{"formula": "SiH2Cl2* → SiH2Cl* + Cl* over Si-terminated Mo3Si(110) in the presence of 3.7 N(CH3)2 per nm²", "case": "1.35 nm² cell", "xc": "r²SCAN+rVV10//rev-vdW-DF2", "remark": "not checked against measurements; the layer rearranges into a higher form than its reference, and a lower one may exist; the search may have missed a lower arrangement of the layer", "reaction energy with each species adsorbed separately [eV]": 0.17}
{"formula": "the reaction PtCl2(CO)2* → PtCl2(CO)* + CO* on Si-terminated PtSi(011) (axes b < a < c) precovered with 5.7 I per nm²", "case": "1.58 nm² cell", "xc": "harmonic transition-state theory on optB88-vdW//rev-vdW-DF2", "remark": "the same calculation in rev-vdW-DF2 missed its lab check on clean surfaces' barriers; the surface itself rearranges; it may split as it lands; the layer rearranges into a higher form than its reference, and a lower one may exist; getting through the layer probably has a higher barrier; only an estimate, as no saddle converged; may be too fast, as any rise to the separated fragments isn't counted", "lg(k_fwd/s⁻¹) at 200 °C": -1.0, "lg(k_fwd/s⁻¹) at 300 °C": 1.4, "lg(k_fwd/s⁻¹) at 400 °C": 3.2}
{"formula": "reaction CoCp2(g) + 10 H2O2(g) → Co(s) + 10 CO2(g) + 15 H2(g)", "xc": "RPBE//rev-vdW-DF2", "remark": "this method missed its lab check, putting depositions too far uphill", "reaction energy (electronic) [eV]": -28.29, "reaction Gibbs energy at 200 °C with all gaseous species at partial pressures of 1 bar [eV]": -38.70, "reaction Gibbs energy at 300 °C with all gaseous species at partial pressures of 1 bar [eV]": -40.30, "reaction Gibbs energy at 400 °C with all gaseous species at partial pressures of 1 bar [eV]": -41.92}
{"formula": "beta-Si3N4", "sg": "P63/m", "case": "O on N's site next to interstitial H, on the N site with 3 Si neighbours at a mean 1.73 Å, net spin 0 μB at charge +2 and 1 μB at charge +1", "xc": "DD-r²SCAN", "remark": "one charge is never the lowest (negative U); the pair isn't bound at some charges; such values missed their lab check", "relaxation energy in charge state +2, from the equilibrium geometry of charge state +1 [eV]": 2.15, "Huang–Rhys factor in charge state +2, starting from the geometry of charge state +1": 36, "ħΩ (charge +2, +2/+1 configuration coordinate) [meV]": 56, "relaxation energy in charge state +1, from the equilibrium geometry of charge state +2 [eV]": 1.70, "Huang–Rhys factor in charge state +1, starting from the geometry of charge state +2": 37, "ħΩ (charge +1, +2/+1 configuration coordinate) [meV]": 42}
{"formula": "m-ZrO2", "case": "Cl–N defect pair (Cl_O–N_O), charge +1, spin 1/2, on the O site with 3 Zr at a mean 2.09 Å and the O site with 3 Zr at a mean 2.09 Å, about C1 symmetry, nucleus: O with 4 Zr at 2.19 to 2.31 Å, 2.89 Å from the atom with the most spin", "xc": "r²SCAN on HSE06 geometries", "remark": "this charge is never the stable one; in a test radical the isotropic part was over 25% off the all-electron value", "isotropic ¹⁷O hyperfine constant A_iso [MHz]": -7.48, "anisotropic ¹⁷O hyperfine coupling constant b (A∥ = a + 2b) [MHz]": -3.16}
{"formula": "Si dangling bond (backed by two Si and one Ge) with added H near the interface of nitrided SiO2 on Si0.75Ge0.25(110) strained to Si", "case": "0.7 Å into the Si0.75Ge0.25 from interface 1", "xc": "HSE06", "remark": "one site in one model; shallow levels aren't counted; a lower structure may be missing", "defect charge q stable over the whole Si0.75Ge0.25 bandgap [e]": 0.00}
{"formula": "Si(CH2CH3)3(CH3) + Zn(C2H5)2 → Si(CH2CH3)4 + Zn(C2H5)(CH3) (gas-phase ligand exchange)", "xc": "ωB97X-D3(BJ)", "ΔSr(T = 298 K, P = 1 bar) [J/(mol K)]": -9.0, "change in zero-point energy on reaction [kJ mol⁻¹]": -0.7}
{"formula": "GaAs(110) slab, initially bare, with Br surface coverage of 8.9 atoms per square nanometre", "case": "removal of one surface atom as GaBr3(g), 1.35 nm² cell", "xc": "RPBE//r²SCAN+rVV10", "remark": "not checked against measurements; a rebuilt layer, which a real surface needn't reach; an upper bound", "ΔE_removal at the most favorable site found, with any ligands drawn from the surface [eV]": -0.16}
{"formula": "AlN", "case": "Ca–vacancy defect pair (Ca_Al–V_N), in its lowest form at each charge", "xc": "HSE06", "remark": "not checked against measurements", "double donor level (1+/2+) above Ev [eV]": 1.47, "pressure coefficient of the energy separation from the VBM up to the (+2/+1) level [meV/GPa]": -12, "d(EC − ET)/dp, +2/+1 level [meV/GPa]": 56}
{"formula": "bare m-HfO2(001) surface", "case": "Hf atom (bonded to 4 Cl, and to 2 O of the surface) of intact adsorbed HfCl4, coverage 0.95 per nm²", "xc": "HSE06 ΔSCF on r²SCAN+rVV10 geometries", "remark": "its lab check passed, but had no case like this; the surface is metastable, as it has a lower form; partly dissociated, with a bond stretched by over 18%; its calibration, in a metal, may not carry over; a bond of the surface opens; less sure for a transition metal in a compound", "Hf 4f7/2 core ionization energy (relative to the vacuum level of the surface with no adsorbate, calibrated using one experimental peak) [eV]": 22.41}
{"formula": "TiN/Al0.86B0.14N/TiN stack in short circuit ((0001)-oriented wurtzite film, Ti-terminated (111) electrodes)", "case": "8 cation planes thick, ordered alloy with zigzag chains of the rarer cation, rock-salt TiN strained to fit the film, single domain", "xc": "r²SCAN+rVV10", "remark": "the same calculation in HSE06 missed its lab check; an interface reacted", "n-type SBH (polarization away from the interface) [eV]": 1.80, "n-type Schottky barrier with polarisation pointing towards the interface [eV]": 2.30, "EF − EV at the interface that the polarisation points away from [eV]": 3.32, "Φp (P pointing toward the interface) [eV]": 2.82}
{"formula": "CH3OH* → CH2OH* + H* on EtCp-precovered Rh(211) (1.7 EtCp/nm²)", "case": "1.78 nm² cell", "xc": "r²SCAN+rVV10//rev-vdW-DF2", "remark": "not checked against measurements; the slab's lower magnetic state isn't used", "reaction energy with each species adsorbed separately [eV]": -0.37}
{"formula": "AlCl3–Br bond-breaking step AlBrCl3* → AlCl3* + Br* on Al-terminated D023-ZrAl3(110)", "xc": "harmonic transition-state theory on rev-vdW-DF2", "remark": "this method missed its lab check on barriers; no saddle, as the path falls straight to the products; a reactant or product has no intact minimum", "log10 of the backward rate constant in site⁻¹ s⁻¹ at 300 °C and unit coverages": 7.7}
{"formula": "single interstitial In atom in a-CaMgSi2O6", "case": "charge +1, mean over cells' lowest sites", "xc": "r2SCAN", "remark": "a learned potential made the glass", "QB(In) [e]": 0.81, "net magnetic moment (spin) [μ_B]": 0.0}
{"formula": "Mo5Si3 thermal ALD with alternating MoBr4 and SiH2I2 pulses, MoBr4 first, on Si-terminated Mo5Si3(110)", "case": "doses: 10 Pa for 2 s then 100 Pa for 10 s, with 5 s purges", "xc": "a mean-field microkinetic model on RPBE//rev-vdW-DF2 (worse than guessing on published processes)", "remark": "this model missed its lab check; growth from the precursor alone may be false; some by-products' volatility is assumed; self-limited growth, off the film's composition; the amount may depend on the film's assumed reach", "net Mo GPC at 400 °C [atoms/nm²]": 1.9, "net Si GPC at 400 °C [atoms/nm²]": 3.7}
{"formula": "aqueous reaction Si(NH2)F2-NHSiH3 + HF + HCl (Si–N cleavage, silicon nitride cluster model)", "case": "3 further explicit waters, etchant at 1 mol/L, its parts already together, associative path", "xc": "DLPNO-CCSD(T)/CBS//B3LYP-D4 plus ωB97M-V/SMD solvation", "remark": "this method missed its lab check", "reactant-complex free energy at 25 °C, referenced to the free reactants [kJ mol⁻¹]": 7.0, "ΔG of TS1 for Si-F bond formation at 25 °C with respect to the separate reactants [kJ mol⁻¹]": 11.2, "ΔG(INT1, adduct) at 25 °C relative to separated reactants [kJ mol⁻¹]": -48.6, "G(TS2, 2 H transfers) − G(separated reactants) at 25 °C [kJ mol⁻¹]": -37.7, "Gibbs energy ΔG of the 2nd intermediate (addition complex) relative to the infinitely separated reactants at 25 °C [kJ mol⁻¹]": -54.4, "Gibbs energy ΔG at 25 °C of the third intermediate (an adduct) referenced to infinitely separated reactants [kJ mol⁻¹]": -115.8}
{"formula": "clean Ta-terminated θ-TaN(0001)", "case": "etch step NF3(g) → 2 F (each on 3 Ta) + NF (on 3 Ta) (NF3 breaking its N-F bond), 0.89 nm² cell", "xc": "rev-vdW-DF2//r²SCAN+rVV10", "remark": "not checked against measurements; its electronic state is in doubt; the surface is metastable, as it has a lower form", "activation energy Ea, referenced to the adsorbed state [eV]": -0.02, "transition state energy with respect to the separated reactants [eV]": -0.41, "largest cumulative energy rise between any state and a later one on the reaction pathway [eV]": 0.00}
{"formula": "clean Al(111) surface", "case": "C atom (in C2H5; bonded to 2 H and C, and to Al of the surface) of reacted GaEt3 (split into C4H10Ga (on Al) and C2H5 (on Al)), coverage 0.91 per nm²", "xc": "r²SCAN+rVV10", "remark": "other products may be lower", "C–H bond length [Å]": 1.10, "d(C–C) [Å]": 1.53, "interatomic distance of the C-Al bond (adsorbate to substrate) [Å]": 2.02, "height relative to the topmost heavy atom of the surface before adsorption [Å]": 2.6}
{"formula": "α-AlF3(01-12) at its sixfold site", "case": "reaction Al(OH)3* → Al vacancy + Al(OH)3(g) at a top Al atom (originally bonded to 6 F), 1.92 nm² cell", "xc": "ωB97M-V//r²SCAN+rVV10", "remark": "not checked against measurements; a state may be metastable", "energy required for desorption of the etch product [eV]": 6.61}
{"formula": "gaseous NbF4(OtBu)⁺", "case": "doublet, in loosely held pieces, cation of: (tert-butoxo)tetrafluoroniobium", "xc": "ωB97X-D3(BJ)", "shortest Nb–F distance [Å]": 1.842, "Nb-O internuclear distance [Å]": 4.002}
{"formula": "a-InGaO (In:Ga = 2:1)", "case": "O atom (bonded to 3 In and 1 Ga; 3.25 Å from the defect) at an O vacancy holding one H (charge -1; as H on metal; the missing O was bonded to 1 In and 2 Ga; nearest metals Ga at 1.8 Å, Ga at 2.0 Å, In at 2.4 Å, Ga at 2.8 Å and In at 3.1 Å)", "xc": "HSE06 on r²SCAN geometries", "remark": "such values missed their lab check; a learned potential made the glass; it may ionize in a larger cell; metals trap two of the electrons, and in HSE06 such forms are almost never as stable as charge +1; the sign means little, as η is near 1", "oxygen-17 quadrupolar coupling C_Q [MHz]": 1.66}
{"formula": "post-reactive complex in the gas-phase reaction of Ta(CH3O)5 with HCl to give Ta(CH3O)4Cl and CH3OH", "case": "singlet", "xc": "ωB97X-D3(BJ)", "hydrogen–oxygen distance for the bond that the reaction forms [Å]": 0.97, "Mayer bond order of the H–O bond formed in the reaction": 0.92}
{"formula": "isolated neutral Lu–Pb atom pair", "case": "lowest electronic state found", "xc": "scalar-relativistic r²SCAN", "HOMO energy at 1.6 Å [eV]": -4.48, "HOMO energy at 1.8 Å [eV]": -4.27, "HOMO energy at 2 Å [eV]": -4.02, "HOMO energy at 2.2 Å [eV]": -4.18, "HOMO energy at 2.4 Å [eV]": -3.87, "HOMO energy at 2.6 Å [eV]": -3.83}
{"formula": "4H-SiC (P63mc) doped with magnesium to 3.0×10²¹ cm⁻³ (6.25% of the silicon sites)", "case": "periodic array of neutral dopants, site beside 4 C (quasi-cubic), at the undoped r2SCAN lattice, site symmetry 3m, no spin-orbit coupling", "xc": "r2SCAN", "remark": "not checked against measurements; another form is close in energy, and other methods may prefer it", "magnetic moment per dopant atom [μ_B]": 2, "site-projected magnetic moment of Mg [μ_B]": 0.08, "local magnetic moment on the neighbors of Mg [μ_B]": 0.98}